wurtzite gallium nitride in P6₃mc, boron at the gallium position complexed with the gallium self-interstitial (B_Ga–Gaᵢ), charge 0, spin 1/2, about Cs symmetry, nucleus: Ga with 4 N at 1.97 to 2.01 Å, 2.5 Å from the atom with the most spin; PBEsol on HSE06 geometries; CQ(⁶⁹Ga): 10.5 MHz; ∫(ρ↑ − ρ↓) dV over the atom's Voronoi cell: 0.016 electrons